First-principles data

crystal & symmetry & method & volume [Å³/atom] \\
\hline
BaRhPd7Bi24 & R3 & r2SCAN+rVV10 & 29 \\